{"formula": "an N vacancy near the interface of Al2O3 on Al0.25Ga0.75N(0001)", "case": "1.5 Å into the Al0.25Ga0.75N from interface 1, the Ga face, (0001), of Al0.25Ga0.75N against Al2O3", "xc": "TASK", "remark": "one site in one model; the defect moves or rebonds away from this site; includes a wider rearrangement of the stack; a lower state of another sort isn't counted; an unsure charge correction; the same calculation in HSE06 missed its lab check", "Et − Ev (+3/+1), Al0.25Ga0.75N [eV]": 1.54}
{"formula": "•N≡Si2Al dangling bond with an added F, near the interface of Si3N4 on polar-face Al0.25Ga0.75N", "case": "1.1 Å into amorphous Si3N4 from interface 1 (metal-polar Al0.25Ga0.75N(0001)/Si3N4)", "xc": "HISS", "remark": "one site in one model; a lower structure may be missing; the passivant doesn't stay bonded at the defect; the defect moves or rebonds away from this site; a nearby site is lower; a lower state of another sort isn't counted; the same calculation in HSE06 missed its lab check", "Et − Ev (0/-1), Al0.25Ga0.75N [eV]": 1.46}
{"formula": "interstitial O near the interface of SiO2 on the polar faces of Al0.25Ga0.75N", "case": "0.3 Å into the amorphous SiO2 from interface 2, the N face, (000-1), of Al0.25Ga0.75N against SiO2, bonded to 1 Ga + 1 O + 1 Si at charge +2, bonded to 1 Ga + 1 Si at charge -2", "xc": "HSE", "remark": "one site in one model; a metastable level; not converged with the cell's size; an unsure charge correction; its depth differs with its charge; this method missed its lab check", "Et − Ev (-1/-2), Al0.25Ga0.75N [eV]": 1.02, "E_CBM(Al0.25Ga0.75N) − ε(-1/-2) [eV]": 2.70, "trap energy ET − EV for the -1/-2 transition, with respect to the a-SiO2 valence band [eV]": 1.88, "thermodynamic transition level (-1/-2), energy below the conduction band minimum of amorphous SiO2 [eV]": 5.60}